| Formula | Symmetry | Method | Result |
|---|---|---|---|
| orthorhombic ruthenium tetraboride | Pmmn, No. 59 | r²SCAN | bare conduction-electron plasma energy Ep 2.59 eV; lowest principal unscreened plasma frequency 1.85 eV; fraction of incident sunlight absorbed by an opaque specimen 60 %; visible transmittance T_vis at a film thickness of 10 nm 31 %; hyperbolic window width 0.33 eV; interband ε2 averaged over 800–2500 nm 3.3 |
| tetragonal MnRh2Al3 | P4/mmm, No. 123 | r²SCAN | bare conduction-electron plasma energy Ep 4.47 eV; lowest principal unscreened plasma frequency 4.23 eV; lowest plasmon energy 19.88 eV; fraction of incident sunlight absorbed by an opaque specimen 45 %; visible transmittance T_vis at a film thickness of 10 nm 28 %; hyperbolic window width 0.00 eV |
| tetragonal VRuRhGe | I-4m2, No. 119 | r²SCAN | bare conduction-electron plasma energy Ep 3.50 eV; lowest principal unscreened plasma frequency 2.23 eV; lowest plasmon energy 22.45 eV; fraction of incident sunlight absorbed by an opaque specimen 42 %; visible transmittance T_vis at a film thickness of 10 nm 11 %; hyperbolic window width 0.00 eV |
| orthorhombic Sr2Pd4Al3 | Cmce, No. 64 | r²SCAN | bare conduction-electron plasma energy Ep 3.57 eV; lowest principal unscreened plasma frequency 3.08 eV; lowest plasmon energy 13.12 eV; quasi-static Q_LSPR (−ε1/ε2) at 633 nm 0.53; fraction of incident sunlight absorbed by an opaque specimen 36 %; visible transmittance T_vis at a film thickness of 10 nm 36 % |
| monoclinic MgPd2 | C2/m, No. 12 | r²SCAN | bare conduction-electron plasma energy Ep 5.03 eV; lowest principal unscreened plasma frequency 4.77 eV; quasi-static Q_LSPR (−ε1/ε2) at 633 nm 0.37; fraction of incident sunlight absorbed by an opaque specimen 37 %; visible transmittance T_vis at a film thickness of 10 nm 25 %; hyperbolic window width 0.00 eV |
| La2Cu7Zn3 | P2/m | r²SCAN | bare conduction-electron plasma energy Ep 4.57 eV; lowest principal unscreened plasma frequency 3.71 eV; lowest plasmon energy 12.17 eV; quasi-static Q_LSPR (−ε1/ε2) at 633 nm 1.4; fraction of incident sunlight absorbed by an opaque specimen 30 %; visible transmittance T_vis at a film thickness of 10 nm 43 % |
| orthorhombic FeCoNiIr | Pmmm, No. 47 | r²SCAN | bare conduction-electron plasma energy Ep 6.23 eV; lowest principal unscreened plasma frequency 6.10 eV; lowest plasmon energy 21.51 eV; quasi-static Q_LSPR (−ε1/ε2) at 633 nm 0.26; fraction of incident sunlight absorbed by an opaque specimen 32 %; visible transmittance T_vis at a film thickness of 10 nm 15 % |
| tetragonal K8CaSe6 | I-42m, No. 121 | r2SCAN+rVV10 | bare conduction-electron plasma energy Ep 2.22 eV; lowest principal unscreened plasma frequency 0.23 eV; lowest plasmon energy 2.05 eV; extent of the optically clear region above the plasmon energy 2.07 eV; fraction of incident sunlight absorbed by an opaque specimen 73 %; visible transmittance T_vis at a film thickness of 10 nm 98 % |